{"compound": "a-InGaZnO (In:Ga:Zn = 1:4:1)", "system": "O atom (bonded to 1 In and 3 Ga; to 3 Ga without the defect; 2.98 Å from the defect) at an O vacancy (charge +2; the missing O was bonded to 1 In and 3 Ga; nearest metals Ga at 2.1 Å, Ga at 2.2 Å, Ga at 2.3 Å, In at 2.5 Å and Ga at 3.1 Å)", "method": "HSE06 on r²SCAN geometries", "remark": "such values missed their lab check; a learned potential made the glass; includes a lasting rearrangement of the glass", "quadrupole coupling C_Q of ¹⁷O [MHz]": 3.56}